PBE0-D3(BJ) on r2SCAN+rVV10 geometries predicts that the reaction Si-CH3 + HBr → Si-Br + CH4 of one molecule with one Si-CH3 bond in methyl-terminated OSG (SiCOH) with Me/Si = 1.0 (Si₂₂C₂₂O₃₃H₆₆ cell) (one bond chosen as representative, 1.84 Å long, coordination 3 O + 1 C at the attacked Si and 3 H + 1 Si at the leaving C, angles to the bond at that C 109°, 112°, 112°) (remark: barely checked against measurements; the glass is a bond-switching model; probably about 0.2 eV too low, to judge by coupled cluster on molecules) has a transition-state energy (relative to the free gas and the empty glass) of 1.54 eV and an activation barrier (from the molecule's lowest state beside the bond) of 2.05 eV.

PBE0-D3(BJ) on r2SCAN+rVV10 geometries predicts that the reaction Hf-O + HCl → Hf-Cl + H-O of one molecule with one Hf-O bond in Hf₂Si₂O₅N₂ in non-crystalline form (at one 2.02 Å bond picked for a low transition state, with the attacked Hf bonded to 3 O and 2 N, and the leaving O to 1 Si and 1 Hf at an angle of 104° to the bond) (remark: barely checked against measurements; a learned potential made the glass; probably about 0.2 eV too low, to judge by coupled cluster on molecules; the search is unsure in glasses with a metal; the attacked bond doesn't fully break) has a transition-state energy (relative to the free gas and the empty glass) of 0.21 eV and an activation barrier (from the molecule's lowest state beside the bond) of 0.08 eV.

HSE06-D3(BJ)//r2SCAN+rVV10 gives the reaction O-AlMe(OiPr)* + O3 → O-AlMe(OCMe2-OOOH)* (oxidant's insertion; following O-H* + AlMe2(OiPr) → O-AlMe(OiPr)* + CH4; the grafted Al is bonded to one O and one OH of the surface) on α-Al₂O₃(0001), hydroxylated, 15.3 bridging OH groups/nm² (1.37 nm² simulation cell) (remark: not checked against measurements; a barrierless path may exist; a higher saddle may lie on the way; a lower path may exist; a spin crossing wasn't calculated; one determinant describes ozone poorly) a transition-state energy (relative to the separated reactants) of -0.11 eV and a reverse barrier of 2.36 eV.

r2SCAN on r2SCAN+rVV10 geometries predicts that the reaction B-N + CH3OH → B-OCH3 + H-N of one molecule with one B-N bond in amorphous SiBCN with 8% H (modelled as Si28B24N54C8H10) (at one 1.43 Å bond picked as typical, with the attacked B bonded to 2 N and 1 C, and the leaving N to 2 B and 1 Si at angles of 107° and 120° to the bond) (remark: barely checked against measurements; the glass is a bond-switching model; other bonds change too; this glass's gap and easiest reactions may be those of defects; probably about 0.2 eV too low, to judge by coupled cluster on molecules; the highest of 2 saddles; the H passes by way of another atom; the attacked bond doesn't fully break) has a transition-state energy (relative to the free gas and the empty glass) of 1.35 eV and an activation barrier (from the molecule's lowest state beside the bond) of 1.89 eV.

PBE0-D3(BJ) on r2SCAN+rVV10 geometries gives the reaction Si-O + H2 → Si-H + H-O of one molecule with one Si-O bond in Al₂SiO₅ in non-crystalline form (avg. over 3 typical bond sites) (remark: barely checked against measurements; a learned potential made the glass; probably about 0.2 eV too low, to judge by coupled cluster on molecules; the search is unsure in glasses with a metal; at some sites the attacked bond doesn't fully break) a transition-state energy (relative to the free gas and the empty glass) of 2.62 eV and an activation barrier (from the molecule's lowest state beside the bond) of 2.61 eV.

HSE06-D3(BJ)//r2SCAN+rVV10 predicts that the etch step (*Ge)GeBr3 + Br(g) → *Ge• + GeBr4(g) (Br• breaking the last Ge-Ge back bond; once the site has reacted with 2 HBr) on mono-H-terminated Ge(100)-(2×1) (one H bonded to each dimer atom) (in-plane supercell area: 1.28 nm2) (remark: this method missed its lab check on barriers; a barrierless path may exist; its electronic state is in doubt; semilocal DFT tends to lower or remove radicals' barriers; without the halogen atom's spin-orbit coupling) has a transition-state energy (relative to the separated reactants) of -0.36 eV.

PBE0-D3(BJ) on r2SCAN+rVV10 geometries predicts that the reaction Ge-S + H2 → Ge-H + H-S of one molecule with one Ge-S bond in GeS₂ in non-crystalline form (one site chosen for a low-lying TS, d(Ge–S) = 2.25 Å, ∠Ge–S–Ge = 104°, 4 S on the attacked Ge, 2 Ge on the leaving S) (remark: barely checked against measurements; a learned potential made the glass; other bonds change too; probably about 0.2 eV too low, to judge by coupled cluster on molecules; the highest of 2 saddles; includes a lasting rearrangement of the glass; a higher saddle may lie on the way) has a transition-state energy (relative to the free gas and the empty glass) of 0.57 eV.

r2SCAN on r2SCAN+rVV10 geometries predicts that the reaction Ta-N + CH3OH → Ta-OCH3 + H-N of one molecule with one Ta-N bond in Ta₃N₅ in non-crystalline form (attack on the Ta of an TaN5 unit at one 1.98 Å bond chosen for a low saddle point, leaving N shared by 3 Ta at 95° and 159° to that bond) (remark: barely checked against measurements; a learned potential made the glass; other bonds change too; probably about 0.2 eV too low, to judge by coupled cluster on molecules; the search is unsure in glasses with a metal; the attacked bond doesn't fully break) has a transition-state energy (relative to the free gas and the empty glass) of 1.65 eV.

PBE0-D3(BJ) on r2SCAN+rVV10 geometries gives the reaction Si-F + H2S → Si-SH + HF of one molecule with one Si-F bond in fluorosilicate glass (SiOF) with 7% F (modelled as Si36F8O68) (lowest found in a search over such bonds) (remark: barely checked against measurements; the glass is a bond-switching model; probably about 0.2 eV too low, to judge by coupled cluster on molecules) a transition-state energy (relative to the free gas and the empty glass) of 1.52 eV.

rev-vdW-DF2 on r2SCAN+rVV10 geometries gives the reaction Si-O + NH3 → Si-NH2 + H-O of one molecule with one Si-O bond in HfSiO₄ in non-crystalline form (minimum over the sampled bonds of this type) (remark: barely checked against measurements; a learned potential made the glass; probably about 0.2 eV too low, to judge by coupled cluster on molecules; the search is unsure in glasses with a metal; the attacked bond doesn't fully break) a transition-state energy (relative to the free gas and the empty glass) of 0.13 eV.

rev-vdW-DF2 on r2SCAN+rVV10 geometries predicts that the reaction As-As + H2 → As-H + H-As of one molecule with one As-As bond in As₂Se₃ in non-crystalline form (reacting bond 2.54 Å long, chosen for a low transition-state energy, attacked atom As bonded to 2 Se and 1 As, leaving atom As bonded to 2 Se and 1 As, angles 84° and 99° to the bond) (remark: barely checked against measurements; a learned potential made the glass; other bonds change too; probably about 0.2 eV too low, to judge by coupled cluster on molecules; the gap nearly closes, so one determinant may be unreliable) has a transition-state energy (relative to the free gas and the empty glass) of 1.54 eV and an activation barrier (from the molecule's lowest state beside the bond) of 1.56 eV.

r2SCAN+rVV10 gives the reaction Si-O + HCl → Si-Cl + H-O of one molecule with one Si-O bond in amorphous SiOₓ with x = 1.5 (modelled as Si44O66) (mean over 2 typical bonds) (remark: barely checked against measurements; the glass is a bond-switching model; probably about 0.2 eV too low, to judge by coupled cluster on molecules; at some sites the attacked bond doesn't fully break) a transition-state energy (relative to the free gas and the empty glass) of 1.38 eV and an activation barrier (from the molecule's lowest state beside the bond) of 1.38 eV.

r2SCAN+rVV10 predicts that the etch step (*N)(*O)2Si(NH2) + HF(g) + NH3(g) → (*O)2SiF(NH2) + *NH + NH3(g) (HF breaking the Si-N back bond, with NH3 as the proton's relay) on NH₂/OH/NH-terminated a-Si₂N₂O (1.7, 3.4 and 3.4 groups/nm², respectively) (Si site, starting coordination 2 O (1.63, 1.64 Å) + 2 N (1.71, 1.72 Å), rupture of the 1.72 Å bond, lateral cell area 1.18 nm²) (remark: this method missed its lab check on barriers; a higher saddle may lie on the way; its edge-sharing tetrahedra may be unusually reactive; one patch of a glass that a learned potential made; one site of one small amorphous model; the surface is metastable, as it has a lower form) has a transition-state energy (relative to the separated reactants) of -0.43 eV and a reverse barrier (from an intermediate) of 0.97 eV.

ωB97M-V//r2SCAN+rVV10 predicts that the reaction O-Ta(NMe2)4* + O3 → O-Ta(NMe2)3(NMeCH2-OOOH)* (oxidant's insertion; following O-H* + Ta(NMe2)5 → O-Ta(NMe2)4* + HNMe2; the grafted Ta is bonded to one O of the surface) on hydroxylated (101) surface of α-cristobalite SiO₂, 4.9 OH nm⁻², all single silanols (1.63 nm² simulation cell) (remark: not checked against measurements; a higher saddle may lie on the way; a spin crossing wasn't calculated; one determinant describes ozone poorly) has a transition-state energy (relative to the separated reactants) of -0.70 eV and a reverse barrier (from an intermediate) of 2.21 eV.

rev-vdW-DF2//r2SCAN+rVV10 predicts that the ligand transfer F* + TiBr4 → Br* + TiFBr3, which hands Br to a top Zn atom (originally bonded to 4 F and 1 O) on fluorinated wurtzite ZnO(10-10), with 11.9 F per nm² (1.34 nm² cell) (remark: r2SCAN+rVV10 missed its lab check on barriers; a higher saddle may lie on the way; a lower path may exist; the barrier may be largely the molecule's release from another site; the surface is metastable, as it has a lower form) has a transition-state energy (relative to the separated reactants) of -0.54 eV and a reverse barrier (from the adsorbed products) of 0.75 eV.